[PBEsol on r2SCAN geometries] BN, B primary knock-on atom (PKA), hexagonal BN structure, bonded to 3 N, 192-atom cell at 0 K, at r2SCAN+rVV10's lattice, kicked about 3° off [11-20], 33° from pointing at a bonded neighbour, on a line that passes 0.1 Å from the B atom 2.5 Å ahead, one trajectory after a recoil of 81 eV (remark: not checked against measurements): stored defect energy after relaxation = 10.46 eV